Calculated properties

Li2HPO4 (dilithium hydrogen phosphate) [Pnma] | a symmetry test for piezoelectricity | maximum energy harvesting figure of merit e31,f²/ε: 0.0 GPa | hydrostatic charge constant (dh): 0.0 pC/N | maximum shear piezoelectric coefficient: 0.0 pC/N | maximum thickness-shear mode (TSM) coupling k²: 0.0 %
KHoTi2O6 [C2/m] | a symmetry test for piezoelectricity | maximum energy harvesting figure of merit e31,f²/ε: 0.0 GPa | hydrostatic charge constant (dh): 0.0 pC/N | maximum shear piezoelectric coefficient: 0.0 pC/N | maximum thickness-shear mode (TSM) coupling k²: 0.0 %
Rb2MgGeCl6 [R-3] | a symmetry test for piezoelectricity | maximum energy harvesting figure of merit e31,f²/ε: 0.0 GPa | hydrostatic charge constant (dh): 0.0 pC/N | maximum shear piezoelectric coefficient: 0.0 pC/N | maximum thickness-shear mode (TSM) coupling k²: 0.0 %
Rb2W4O13 [P2_1/c] | a symmetry test for piezoelectricity | maximum energy harvesting figure of merit e31,f²/ε: 0.0 GPa | hydrostatic charge constant (dh): 0.0 pC/N | maximum shear piezoelectric coefficient: 0.0 pC/N | maximum thickness-shear mode (TSM) coupling k²: 0.0 %